First-principles data

| compound | space group | system | functional | remark | result |
|---|---|---|---|---|---|
| AlAs2Ga2P | P3m1 | +1.2% uniaxial strain along [0001] | MACE-MPA-0 (machine-learned potential) | - | E_strained − E_unstrained 1.243 meV/atom; uniaxial stress (tension positive) 1.467 GPa |
| CN3Ti4 | C2/m | -0.8% uniaxial strain along [100] | PET-MAD-S 1.6 (machine-learned potential) | - | E_strained − E_unstrained 0.672 meV/atom; uniaxial stress (tension positive) -2.780 GPa |
| Na2S6TeV3 | P-62m | +2.25% shear strain between [0001] and [1-100] | PET-OMat-S (machine-learned potential) | - | E_strained − E_unstrained 0.209 meV/atom; tangential stress 0.159 GPa |
| K2BaSnO4 | C2/m | +3.6% biaxial strain in the (100) plane, other dimensions held | SevenNet-l3i5+D3(BJ) (machine-learned potential) | - | E_strained − E_unstrained 22.51 meV/atom; average in-plane stress (σxx + σyy)/2 (tensile > 0) 5.347 GPa |
| β-cobalt metal | - | -1% uniaxial strain along [110] | PET-OMat-S (machine-learned potential) | - | E_strained − E_unstrained 0.908 meV/atom; uniaxial stress (tension positive) -2.722 GPa |
| vanadium tungsten nitride (VW7N8) | P3m1 | +1.5% uniaxial strain along [0001], other dimensions held | PET-MAD-S 1.6 (machine-learned potential) | - | E_strained − E_unstrained 4.213 meV/atom; uniaxial stress (tension positive) 9.030 GPa |
| W3Ag intermetallic | P2/m | +0.5% biaxial strain in the (001) plane | EAM (force field) | - | E_strained − E_unstrained 1.132 meV/atom; average in-plane stress (σxx + σyy)/2 (tensile > 0) 2.174 GPa |
| sodium lutetium oxide (NaLuO2) | I41/amd | +2.25% biaxial strain in the (001) plane | PET-OMat-S (machine-learned potential) | - | E_strained − E_unstrained 9.734 meV/atom; average in-plane stress (σxx + σyy)/2 (tensile > 0) 5.237 GPa |
| C3GeSi4 | Cm | +2% uniaxial strain along [001] | PET-OMAD-S (machine-learned potential) | - | E_strained − E_unstrained 4.480 meV/atom; uniaxial stress (tension positive) 5.625 GPa |
| Cd4Hg2SeTe5 | P3m1 | +2.4% biaxial strain in the (0001) plane | MACE-MPA-0 (machine-learned potential) | - | E_strained − E_unstrained 8.400 meV/atom; average in-plane stress (σxx + σyy)/2 (tensile > 0) 1.544 GPa |
| A15 Nb3Pt | Pm-3n | -1% uniaxial strain along [110] | PET-OMat-S (machine-learned potential) | - | E_strained − E_unstrained 1.039 meV/atom; uniaxial stress (tension positive) -1.960 GPa |
| Na4O5Te | P-1 | +1.2% biaxial strain in the (001) plane | DFT-PBEsol | - | E_strained − E_unstrained 1.127 meV/atom; average in-plane stress (σxx + σyy)/2 (tensile > 0) 1.423 GPa |
| hafnium zirconate | Pc | +2% uniaxial strain along [010] | AM05 | - | E_strained − E_unstrained 4.317 meV/atom; uniaxial stress (tension positive) 6.517 GPa |
| AgLaNCl | R3m | +3% biaxial strain in the (0001) plane | DFT (LDA) | - | E_strained − E_unstrained 14.93 meV/atom; average in-plane stress (σxx + σyy)/2 (tensile > 0) 4.091 GPa |
| CHfO6Si | P1 | +2% biaxial strain in the (100) plane | DFT-PBEsol | - | E_strained − E_unstrained 6.722 meV/atom; average in-plane stress (σxx + σyy)/2 (tensile > 0) 4.644 GPa |
| zirconium titanium silicide (ZrTiSi2) | Pmc21 | +2% uniaxial strain along [100], other dimensions held | CHGNet 0.3.0 (machine-learned potential) | - | E_strained − E_unstrained 3.427 meV/atom; uniaxial stress (tension positive) 3.389 GPa |
| hafnium zirconium silicide (HfZrSi2) | P21/m | -0.5% biaxial strain in the (001) plane | CHGNet 0.3.0 (machine-learned potential) | - | E_strained − E_unstrained 0.319 meV/atom; average in-plane stress (σxx + σyy)/2 (tensile > 0) -0.588 GPa |
| TaAs | I41md | -2.25% biaxial strain in the (001) plane, other dimensions held | DFT (LDA) | - | E_strained − E_unstrained 29.15 meV/atom; average in-plane stress (σxx + σyy)/2 (tensile > 0) -12.44 GPa |
| LaAlSi | I41md | +1% biaxial strain in the (001) plane | DFT (r2SCAN) | - | E_strained − E_unstrained 2.138 meV/atom; average in-plane stress (σxx + σyy)/2 (tensile > 0) 1.504 GPa |
| tetragonal bismuthyl bromide | P4/nmm | -0.75% uniaxial strain along [100] | rev-vdW-DF2 | - | E_strained − E_unstrained 0.326 meV/atom; uniaxial stress (tension positive) -0.618 GPa |
| Al2AsPO8 | P222 | -1.6% biaxial strain in the (100) plane | SevenNet-0+D3(BJ) (machine-learned potential) | - | E_strained − E_unstrained 2.483 meV/atom; average in-plane stress (σxx + σyy)/2 (tensile > 0) -1.785 GPa |
| FeCoPdNi | Pmmm | -3% uniaxial strain along [100], other dimensions held | MACE-MPA-0 (machine-learned potential) | - | E_strained − E_unstrained 9.415 meV/atom; uniaxial stress (tension positive) -8.103 GPa |
| AlAsIn5P5 | P3m1 | +2.4% uniaxial strain along [1-100], other dimensions held | DFT-PBEsol | - | E_strained − E_unstrained 5.140 meV/atom; uniaxial stress (tension positive) 2.711 GPa |
| tin silicide (SnSi3) | P3m1 | -0.8% uniaxial strain along [11-20] | MS2 | doubtful: it includes the strain energy of another functional's geometry | E_strained − E_unstrained 1.567 meV/atom |
| calcium gallium arsenide (Ca5Ga2As6) | Pbam | -1.2% biaxial strain in the (100) plane | DFT (r2SCAN) | - | E_strained − E_unstrained 3.079 meV/atom; average in-plane stress (σxx + σyy)/2 (tensile > 0) -1.665 GPa |
| Ca2H3O6P | P-62m | +3.6% uniaxial strain along [0001] | MACE-MPA-0 (machine-learned potential) | - | E_strained − E_unstrained 3.220 meV/atom; uniaxial stress (tension positive) 2.617 GPa |
| gallium monotelluride | - | isolated sheet, +3% uniaxial strain in its plane, at right angles to a shortest lattice vector | DFT (r2SCAN) | - | E_strained − E_unstrained 5.871 meV/atom; 2D uniaxial stress σ (positive in tension) 1.815 N/m |
| cadmium mercury zinc selenide (CdHgZn2Se4) | P3m1 | -1% biaxial strain in the (11-20) plane | MACE-MPA-0 (machine-learned potential) | - | E_strained − E_unstrained 1.295 meV/atom; average in-plane stress (σxx + σyy)/2 (tensile > 0) -0.760 GPa |
| GeSc2SeTe3 | Imm2 | +1.5% uniaxial strain along [001], other dimensions held | MACE-MPA-0 (machine-learned potential) | - | E_strained − E_unstrained 0.918 meV/atom; uniaxial stress (tension positive) 0.660 GPa |
| CCdSeZr | P3m1 | -1% uniaxial strain along [0001] | DFT (r2SCAN) | - | E_strained − E_unstrained 0.451 meV/atom; uniaxial stress (tension positive) -0.641 GPa |
| scandium lutetium oxide (ScLuO3) | P3m1 | +2.4% biaxial strain in the (0001) plane, other dimensions held | DFT-PBE | - | E_strained − E_unstrained 16.61 meV/atom; average in-plane stress (σxx + σyy)/2 (tensile > 0) 8.521 GPa |
| barium zirconium titanium oxide (Ba2ZrTiO6) | P4/mmm | +0.5% biaxial strain in the (100) plane | DFT-PBEsol | - | E_strained − E_unstrained 0.645 meV/atom; average in-plane stress (σxx + σyy)/2 (tensile > 0) 1.736 GPa |